First-principles data

Within DFT (r2SCAN), YMnB$_{4}$ (Pbam) is found to have an average volume per atom of 9.7 Å3/atom.
LuIrGe (Pnma) was studied in DFT (r2SCAN), where its K$_{0}$ equals 157 GPa.
Within r2SCAN+rVV10, CoRh$_{2}$Se$_{4}$ (Cm) is found to have an average volume per atom of 17.9 Å3/atom.
Within DFT (r2SCAN), NaCoCr2O8 (C2/m) is found to have an average volume per atom of 12.4 Å3/atom.
LiSiBO$_{4}$ (C222$_{1}$) was studied in DFT (r2SCAN), where its r2SCAN electronic dielectric constant equals 2.60.
WFeB (P$\bar{6}$2m) was studied in DFT (r2SCAN), where its formation energy equals -0.29 eV per atom.
Within DFT (r2SCAN), Sr$_{3}$Tb$_{2}$Si$_{3}$O$_{12}$ (Ia$\bar{3}$d) is found to have an average volume per atom of 13.3 Å3/atom.
Within DFT (r2SCAN), CdFeMo$_{2}$O$_{8}$ (I$\bar{4}$) is found to have an average volume per atom of 11.7 Å3/atom.